Calculated properties

formula, case, method, remark, result
6L WS2 with layer sequence AbA–BcB–AbA–CaC–AbA–BcB (bottom to top), "sites lettered from the bottom, anions in capitals", optB86b-vdW, not checked against measurements, "ΔV (electrostatic potential averaged over atomic sites, layer 2 − layer 1, counted from the bottom) -48.8 mV; ΔV (electrostatic potential averaged over atomic sites, layer 3 − layer 2, counted from the bottom) 56.9 mV; ΔV (electrostatic potential averaged over atomic sites, layer 4 − layer 3, counted from the bottom) 57.3 mV; ΔV (electrostatic potential averaged over atomic sites, layer 5 − layer 4, counted from the bottom) -57.4 mV; ΔV (electrostatic potential averaged over atomic sites, layer 6 − layer 5, counted from the bottom) -64.4 mV"
5-layer MoSe2 in AbA BcB CaC BcB AbA stacking, "sites lettered from the bottom, anions in capitals", rev-vdW-DF2, not checked against measurements, "ΔV (electrostatic potential averaged over atomic sites, layer 2 − layer 1, counted from the bottom) -43.5 mV; ΔV (electrostatic potential averaged over atomic sites, layer 3 − layer 2, counted from the bottom) -52.1 mV; ΔV (electrostatic potential averaged over atomic sites, layer 4 − layer 3, counted from the bottom) 52.1 mV; ΔV (electrostatic potential averaged over atomic sites, layer 5 − layer 4, counted from the bottom) 43.5 mV"
a 4-layer stack of GaS in AbbA BaaB AbbA BaaB stacking, "sites lettered from the bottom, anions in capitals", HSE06 on r²SCAN+rVV10 geometries, not checked against measurements, "ΔV (electrostatic potential averaged over atomic sites, layer 2 − layer 1, counted from the bottom) 7.5 mV; ΔV (electrostatic potential averaged over atomic sites, layer 3 − layer 2, counted from the bottom) 0.0 mV; ΔV (electrostatic potential averaged over atomic sites, layer 4 − layer 3, counted from the bottom) -7.5 mV"